- clean (100)-oriented TiN surface, reaction [C6H5N]H* + Ru(EtCp)(dmpd) → [C6H5N]Ru(EtCp)* + Hdmpd (Ru(EtCp)(dmpd) = (2,4-dimethylpentadienyl)(ethylcyclopentadienyl)ruthenium) at a full inhibitor layer of aniline (bound by aniline → C6H6N* + ½ H2; 4.5 per nm²), less one molecule per cell,, A = 1.78 nm², P = 10 Pa: transition-state theory on r²SCAN+rVV10 (remark: not checked against measurements; from a constrained structure, not a true saddle; its electronic state is in doubt; with estimated vibrations) log₁₀ of the Arrhenius prefactor for the surface reaction starting from the adsorbed state, in s⁻¹, at 250 °C 13.6, log10[k(250 °C)/s⁻¹] for the adsorbed precursor state reacting -32.9
- CH3CH2CH3(ads) on TaSi2(10-12) with Si termination: rev-vdW-DF2 (remark: this method missed its lab check) binding energy to the surface (negative if bound) -0.32 eV, E_f (vs. CH4(g), H2(g)) 1.01 eV
- CHCHCH adsorbed on Al/Co-terminated CoAl(110): rev-vdW-DF2 net atoms-in-molecules (AIM) charge of the adsorbate -1.70 e, work function change upon adsorption at one adsorbate per 0.91 nm² -0.42 eV, ω_max of the adsorbate (harmonic) 2976 cm⁻¹
- substitutional F on the O site in amorphous In-Ga-O (In:Ga = 1:5), at the oxygen site bound to gallium at 1.83 and 1.85 Å and to indium at 2.13 Å before defect formation: HSE06 (relaxed in HSE06) (remark: a learned potential made the glass; not checked against measurements; one site in one model) ΔE_rxn of O vacancy filling (½F2 reference, charge 0 → +1, EF = EC, negative when favored) -3.72 eV, ΔE_rxn of O vacancy filling (½F2 reference, charge +2 → +1, EF = EC, negative when favored) -5.98 eV
- monoclinic HfO2 in P21/c, C on O's site, charge +1, spin 1/2, on the O site with 3 Hf at a mean 2.08 Å, about C1 symmetry, nucleus: O with 3 Hf at 2.05 to 2.13 Å, 2.72 Å from the atom with the most spin: r²SCAN on HSE06 geometries (remark: the sign means little, as η is near 1) ¹⁷O quadrupole coupling constant -0.59 MHz
- single Sb atom on a freestanding h-BN sheet, one layer thick, with a divacancy: HSE06+rVV10 on r²SCAN+rVV10 geometries (remark: the same calculation in r2SCAN+rVV10 missed its lab check) Eb at the lowest-energy site, relative to the free atom (positive = bound) 6.07 eV, transition-state energy for penetration relative to the free atom -4.70 eV, energy relative to an adatom on the pristine sheet at its deepest site -5.89 eV, saddle-point energy for permeation through the sheet, relative to an adatom on the pristine sheet -4.52 eV
- elementary step CH3N(CH)NH2* + * → CH3NCH* + NH2* on Co(0001): optB88-vdW//rev-vdW-DF2 (remark: the same calculation in rev-vdW-DF2 missed its lab check) activation barrier relative to the adsorbed reactant 0.34 eV
- gaseous Ir(allyl)(CO)3, name: (allyl)tricarbonyliridium: ωB97M-V//ωB97X-D3(BJ) energy of the relaxed cation relative to the cation at the neutral geometry -0.69 eV
- O vacancy occupied by two H in amorphous Ga2O3, per-site values, averaged: r²SCAN + transition-state theory (remark: a learned potential made the glass; not checked against measurements) log10 of the rate per second for two metal-bound H converting to H2, lowest-barrier path, charge 0, at 100 °C -4.4, log10 of the rate per second for two metal-bound H converting to H2, lowest-barrier path, charge 0, at 250 °C 0.6, log10 of the rate per second for two metal-bound H converting to H2, lowest-barrier path, charge 0, at 400 °C 3.4
- single Na atom on freestanding 1T-PtSe2 monolayer with two Se vacancies at nearest sites on opposite faces, adatom at its adsorption site, supercell with 46 sheet atoms: HSE06+rVV10 on r²SCAN+rVV10 geometries absolute HOMO level on the vacuum scale, atom side -5.09 eV, lowest unoccupied eigenvalue aligned to the electrostatic vacuum potential on the atom's side -4.13 eV
- Ru(0001), with a quarter layer of O in hcp hollows (2×2), C atom (bonded to 3 H and Si; C-Si 1.89 Å; one of 2 alike) of intact adsorbed SiMe3(NHSiMe3), coverage 0.99 per nm²: r²SCAN+rVV10 length of the shortest carbon–hydrogen bond 1.09 angstrom, maximum bond distance r_max(C–H) 1.12 angstrom, perpendicular height above the outermost heavy atom of the adsorbate-free substrate 1.5 angstrom
- GaP in F-43m, antiphase boundary on (110), after sliding sideways from the ideal structure, under 3% compressive strain along the plane's normal, counting the work against that constant stress, repeated every 28 Å: HSE06 on r²SCAN geometries (remark: not checked against measurements) theoretical bandgap narrowing 0.489 eV, valence band edge shift with respect to the perfect crystal 0.363 eV, conduction band offset relative to the perfect crystal (positive upward) -0.126 eV, theoretical energy gap Eg of the pristine crystal (no fault) 1.982 eV